Crystal, Symmetry, Method, Electrical resistivity at 300 K [μΩ-cm]
CuRuTa, #107, PBEsol, 24.1